Computed values

Within PET-OMAD-S (machine-learned potential), Al3Pt in No. 223 is found to have a volume of 15.1 Å³/atom.

alpha-LiAlO2 in R-3m (+0.8% biaxial strain in the (11-20) plane) was studied in r²SCAN, where its energy relative to the unstrained cell equals 0.918 meV/atom and its mean in-plane stress, positive in tension equals 2.911 GPa.